DFT results

ZrSiO4 (P-421m)
functional: PBE
remark: doubtful
modulus of rigidity (Hill average): 88.46 GPa
E_Hill: 232.5 GPa
C44: 49.45 GPa
measured: ZrSiO4 (zircon, I41/amd): shear modulus = 109 GPa (single crystal, 298 K, isotropic average, nonmetamict), Young's modulus = 195 GPa (298 K)

MoWO₆ (P4mm, no. 99)
functional: AM05
remark: doubtful: the gap is so narrow that the bands may be crossed or inverted
calculated band gap: 0.02 eV

otavite (cadmium carbonate)
functional: LDA
calculated min. direct gap: 3.578 eV

L10 NiCu (P4/mmm, no. 123)
functional: r²SCAN
cell volume per atom: 10.9 A^3/atom

A-type yttrium oxide (P3̄m1, no. 164)
functional: SevenNet-0 (machine-learned potential)
total-energy difference E − E_Ia3̄: 74.65 meV/atom

Zr₂CSi (Pmc2₁, no. 26), fixed Ti₂CSi cell
functional: r²SCAN
mean nearest-neighbour distance: 2.199 angstrom
d_avg (Zr site to first-shell neighbours): 2.565 angstrom

Sn₂SiGeS₄Se₄ (C2, no. 5)
functional: PBEsol
cell volume per atom: 26.7 A^3/atom

VZr₃C₄ (Pm3̄m, no. 221), fixed Zr₃TaC₄ cell
functional: PET-OMat-S (machine-learned potential)
longitudinal acoustic velocity (polycrystalline average): 7.985 km/s
transverse elastic wave velocity in the polycrystal: 4.873 km/s
Debye temperature ΘD from the average sound velocity: 690.2 K